Computed values

LAK with a full core hole on r2SCAN geometries gives an O atom (neighbours Zn at 1.93 Å (which has 4 O), Zn at 1.97 Å (4 O), In at 2.11 Å (6 O), Zn at 2.11 Å (4 O)) in a-In-Zn-O (cation ratio In:Zn = 1:1) (pristine structure from quench run 5, 1 eV line broadening, absolute energy scale set by the measured peak of ZnO) (remark: not checked against measurements; a learned potential made the glass) a height of the only peak in the O K-edge absorption cross-section of 1.01 Mb.
ωB97M(2) with measured sublimation enthalpies and rev-vdW-DF2's formation energy of the solid predicts that the reaction Ni(iPr-amd)2(g) + 3 Al(C2H5)3(g) → NiAl(s) + 2 Al(iPr-amd)(C2H5)2(g) + 5 C2H4(g) + 5/2 H2(g) (iPr-amd: N,N'-diisopropylacetamidinate) (remark: the same calculation in ωB97M-V missed its lab check) has a ΔH(298 K) of reaction of -1.49 eV.
r2SCAN with a full core hole gives the O atom (of those within 4 Å) whose 1s level changes most at an O vacancy (charge +2) in amorphous In-Ga oxide (In:Ga = 1:1) (remark: such values missed their lab check; a learned potential made the glass; some sites aren't minima in HSE06; some sites include a lasting rearrangement of the glass) a highest O K-edge XAS centroid among 38 sites (528–548 eV window, 1 eV broadening, aligned to the experimental peak of ZnO) of 539.25 eV, a 1σ scatter in the centre of gravity of the oxygen K-edge absorption among 38 sites of 0.28 eV, a site-averaged O K-edge NEXAFS centroid for the 10 atoms with a first coordination shell of 2 In and 1 Ga (528–548 eV window, 1 eV broadening, calibrated to the experimental peak position of ZnO) of 538.39 eV, a site-averaged O K-edge NEXAFS centroid for the 3 atoms with a first coordination shell of 2 In and 2 Ga (528–548 eV window, 1 eV broadening, calibrated to the experimental peak position of ZnO) of 538.50 eV, a spectral center of mass of the oxygen K-edge XAS within 528–548 eV, after 1 eV broadening and alignment to the measured ZnO peak, mean over the 3 oxygen sites 3-fold coordinated by indium of 538.44 eV and a site-averaged O K-edge NEXAFS centroid for the 9 atoms with a first coordination shell of 3 In and 1 Ga (528–548 eV window, 1 eV broadening, calibrated to the experimental peak position of ZnO) of 538.32 eV.
B2GP-PLYP-D3(BJ)//ωB97X-D3(BJ) predicts that the gas-phase dissociation Mo(vtms)(CO)4 → Mo(CO)4 + SiMe3(vinyl) (vtms: vinyltrimethylsilane) (remark: not checked against measurements; a structure keeps a stray imaginary mode) has a bond strength (BDE, 0 K) of 1.80 eV.
HSE06 hybrid DFT gives V_O + N near the interface of a-Al2O3 on a-InGaZnO4 (2.5 Å deep in a-InGaZnO4, measured from interface 2) (remark: one site in one model; the defect moves or rebonds away from this site) a spin-only total magnetic moment of the supercell, charge state +5 of 0.00 μ_B, a N–O bond length, the shortest bond of the N atom, in charge state +5 of 1.220 Å and an IAO charge on the nitrogen atom (q = +5) of 0.39 e.
LAK on r2SCAN geometries predicts that an O atom (neighbours Ga at 1.84 Å (which has 3 O), Zn at 1.88 Å (4 O), In at 2.04 Å (6 O); 3.01 Å from the defect) at an O vacancy holding one H (charge 0; as H on metal; the missing O was bonded to 2 Ga and 1 Zn; nearest metals Zn at 1.7 Å, Ga at 1.9 Å, Ga at 1.9 Å, Ga at 3.1 Å and Zn at 3.3 Å) in In-Ga-Zn oxide (amorphous, 1:2:1 metal atomic ratio) (remark: a learned potential made the glass; it may ionize in a larger cell; this form is never the stable one in HSE06) has an integrated s spin density within the atom's PAW sphere of 0.009 electrons and a n_p↑ − n_p↓ within the atomic PAW sphere of 0.045 electrons.
r2SCAN meta-GGA gives the Zr-N pair (Zr_Al–N_i) in w-aluminum nitride (q = 0) (remark: such values missed their lab check) an initial-state N 1s core-level binding energy shift relative to the pristine crystal for an atom 3.1 Å from the defect center (higher value of 2 inequivalent site types at that distance) of -0.31 eV, a N 1s XPS binding energy shift from the pristine host (initial-state approximation, one atom 3.5 Å away from the defect center) of -0.38 eV, an initial-state ΔE_B(N 1s), defective minus perfect crystal, for a single atom 3.8 Å from the defect centre (lower signed value of 2 site types there) of -0.31 eV, an initial-state N 1s core-level binding energy shift relative to the pristine crystal for an atom 3.8 Å from the defect center (higher value of 2 inequivalent site types at that distance) of 0.64 eV and a N 1s XPS binding energy shift from the pristine host (initial-state approximation, one atom 3.9 Å away from the defect center) of 0.06 eV.
r2SCAN+rVV10 on rescaled rev-vdW-DF2 geometries predicts that the N-terminated (10-11) surface of epsilon-phase TaN containing one W-on-Ta point defect at a depth of 3.7 Å (remark: the same calculation in rev-vdW-DF2 missed its lab check on pure metals) has a substitutional formation energy E_form (W supplied by solid tungsten, Ta removed to solid tantalum) of 2.39 eV.